First-principles data

Within ωB97M-V//ωB97X-D3(BJ), gaseous FeH2(CO) (name: carbonyldihydridoiron) (remark: not checked against measurements) is found to have an anion vertical detachment energy of 2.10 eV.
Within optB88-vdW//rev-vdW-DF2, Nb3B2 in P4/mbm, no. 127 (remark: not checked against measurements) is found to have an energy of formation of -0.63 eV/atom.
Within RPBE on rescaled rev-vdW-DF2 geometries, substitutional W on one Sc site 2.6 Å below the Sc-terminated ScSi(010) surface (axes c < a < b) (remark: the same calculation in rev-vdW-DF2 missed its lab check on pure metals; run without spin, though it may be magnetic; reference state: run without spin, though it may be magnetic) is found to have a segregation energy (from the like site 4.8 Å deep, negative if this site is favored) of 0.18 eV.
Within scalar-relativistic r2SCAN, an isolated pair of neutral He and Cd atoms (lowest electronic state found, spin-unrestricted) is found to have a net number of unpaired spins (2.2 Å apart) of 0.00, a net number of unpaired spins (2.4 Å apart) of 0.00, a net number of unpaired spins (2.6 Å apart) of 0.00, a net number of unpaired spins (2.8 Å apart) of 0.00, a net number of unpaired spins (3 Å apart) of 0.00 and a net number of unpaired spins (3.25 Å apart) of 0.00.
Within ωB97M-V//ωB97X-D3(BJ), the gas-phase ligand-exchange reaction AlH(CH3)2 + Si2H6 → AlH2(CH3) + CH3SiH2SiH3 (remark: not checked against measurements) is found to have a reaction enthalpy at 298 K of 5.2 kJ/mol, a Gibbs energy of reaction at 100 °C and 1 bar of 3.1 kJ/mol, a Gibbs energy of reaction at 200 °C and 1 bar of 2.3 kJ/mol, a Gibbs energy of reaction at 300 °C and 1 bar of 1.6 kJ/mol and a Gibbs energy of reaction at 400 °C and 1 bar of 0.8 kJ/mol.
Within transition-state theory on optB88-vdW//r2SCAN+rVV10, the reaction O-H* + SiMe2(tBu)(NMe2) → O-SiMe2(tBu)* + HNMe2 (SiMe2(tBu)(NMe2) = (tert-butyl)(dimethylamino)dimethylsilane) on amorphous Al2O3 with 7.2 OH/nm² (1.11 nm² supercell, gas pressure 10 Pa) (remark: not checked against measurements; one patch of a glass that a learned potential made; the slab has a lower form) is found to have a log10 of the rate constant of desorption of the gaseous product in s⁻¹ (250 °C) of 12.5.
Within rev-vdW-DF2, surface-bound AlClI2 on aluminum-terminated Al3Ta(110) is found to have a shortest bond from adsorbate Al to surface Ta of 2.69 Å, a shortest bond from adsorbate Al to surface Al of 2.89 Å, a shortest bond from adsorbate Cl to surface Al of 2.42 Å, a shortest bond from adsorbate I to surface Al of 2.90 Å, a Al-Cl bond length within the adsorbate of 2.33 Å and a longest Al-I bond length within the adsorbate of 2.70 Å.
Within r2SCAN with half a core hole, an O atom (of a hydroxyl; neighbours Zn at 1.94 Å (which has 4 O), Zn at 2.11 Å (4 O), In at 2.30 Å (6 O); H at 0.975 Å; 0.98 Å from the defect) at interstitial H (charge +1; as a hydroxyl; nearest metals Zn at 2.3 Å, Zn at 2.5 Å, Zn at 2.5 Å, In at 2.6 Å and In at 2.7 Å) in amorphous In-Ga-Zn oxide (In:Ga:Zn = 3:1:2) (remark: such values missed their lab check; a learned potential made the glass) is found to have a shift of the onset of the O K-edge absorption (relative to the same atom without the defect) of 2.14 eV and a shift of the centroid of the O K-edge absorption (relative to the same atom without the defect) of 1.41 eV.
Within PBEsol ΔSCF on HSE06 geometries, the mean line of the regular Zn atoms inside the amorphous InGaZn4O7 in a stack of Al2O3 on InGaZn4O7 (both amorphous) (remark: one small model of the interface) is found to have a core-level Zn 2p3/2 binding energy (from the valence band maximum of amorphous InGaZn4O7, calibrated to one measured line) of 1019.96 eV.
The reaction [C2H6N]* + MoCl5 → Cl* + [C2H6N]MoCl4 at a full inhibitor layer of (dimethylamino)trimethylsilane (bound by SiMe3(NMe2) → SiC3H9* + C2H6N*; 0.7 per nm²) on dried amorphous SiO2, with strained, exposed Si and 1.4 free OH per nm² (1.45 nm² cell) was studied in r2SCAN+rVV10 (remark: one patch of a glass that a learned potential made; the slab has a lower form), where its Bader charge of the reacting Si atom at the transition state equals 3.23 e, its Bader charge of the reacting N atom at the transition state equals -1.18 e, its Bader charge of the reacting Mo atom at the transition state equals 2.11 e and its Bader charge of the reacting Cl atom at the transition state equals -0.68 e.
Within LAK on r2SCAN geometries, a Zn atom (bonded to 4 O; 3.74 Å from the defect) at an O vacancy (charge 0; the missing O was bonded to 2 In, 1 Ga and 1 Zn; nearest metals Ga at 1.3 Å, In at 2.0 Å, In at 2.4 Å, Zn at 2.5 Å and In at 3.5 Å) in amorphous In-Ga-Zn-O (In:Ga:Zn = 4:1:1) (remark: such values missed their lab check; a learned potential made the glass) is found to have a quadrupole coupling C_Q of ⁶⁷Zn of 28.5 MHz.
Within scalar-relativistic ωB97M-V, an isolated pair of neutral H and Ba atoms (lowest electronic state found, head-on collision, by centre-of-mass energy) (remark: not checked against measurements) is found to have a distance of closest approach (at 1 eV) of 1.486 Å, a distance of closest approach (at 3 eV) of 1.350 Å, a distance of closest approach (at 10 eV) of 1.105 Å, a distance of closest approach (at 30 eV) of 0.850 Å, a distance of closest approach (at 100 eV) of 0.584 Å and a distance of closest approach (at 300 eV) of 0.3748 Å.
H⁻ production by DEA to gas-phase CH2(SiH3)2 with SiH3CHSiH3 as the neutral fragment (parent molecule: 1,3-disilapropane) was studied in r2SCAN-D4//ωB97X-D3(BJ) (remark: not checked against measurements), where its thermochemical threshold energy at 0 K equals 3.31 eV.
LaRh2Si2 in I4/mmm (r2SCAN structure) was studied in PBEsol + Boltzmann transport with a constant relaxation time (remark: the same calculation in r2SCAN missed its lab check on Hall coefficients for a constant mean free path; a component's sign depends on the scattering that is assumed), where its ordinary weak-field Hall coefficient at 295 K (negative if electron-like) (field along a) equals 5.03 ×10⁻¹⁰ m³/C, its ordinary weak-field Hall coefficient at 295 K (negative if electron-like) (field along c) equals 1.87 ×10⁻¹⁰ m³/C and its ordinary weak-field Hall coefficient at 295 K (negative if electron-like) (averaged over directions) equals 3.98 ×10⁻¹⁰ m³/C.
A substitutional Cu atom in C in Fd-3m, no. 227 (charge 0, spin 3/2, about Td symmetry, nucleus: Cu with 4 C at 1.79 Å, part of the defect and with the most spin) was studied in DD-PBE0 on HSE06 geometries (remark: not checked against measurements), where its quadrupole coupling eQVzz/h of ⁶³Cu equals 0.00 MHz.
Within HSE06 + one-dimensional multiphonon theory, P on Ga's site in zinc-blende GaAs in F-43m (net spin 1 μB at charge +1 and 0 μB at charge 0, in a metastable form at charge 0) (remark: the same atoms are lower as another defect; other routes probably dominate; such values missed their lab check badly, and real capture can be far faster) is found to have a direct multiphonon capture cross-section at 300 K (electron capture at charge +1) of 9.6e-15 cm², a direct multiphonon capture cross-section at 150 K (electron capture at charge +1) of 3.2e-15 cm², a direct multiphonon capture cross-section at 450 K (electron capture at charge +1) of 1.5e-14 cm², a direct multiphonon capture coefficient at 300 K (electron capture at charge +1) of 4.5e-07 cm³/s and an activation energy of the capture cross-section near 300 K (electron capture at charge +1) of 0.04 eV.